Simulation summary

When a Cu2SnTe3(101)/Al(111) stack is calculated with r2SCAN+rVV10, the work of separation is 1.12 J/m², the shortest distance across is 2.54 Å and the contact potential is 0.311 eV. When a Si(110)/TaON(100) stack is calculated with r2SCAN+rVV10, the work of separation is 1.83 J/m², the shortest distance across is 1.66 Å and the interface dipole is -0.101 eV.